DFT results

Co2Pt (space group P-3m1), -1% biaxial strain in the (0001) plane by PBEsol+DMFT → largest lasting moment of a d shell in the paramagnet 0.963 μB, largest instantaneous moment of a d shell 1.686 μB, mass enhancement of the quasiparticles 2.387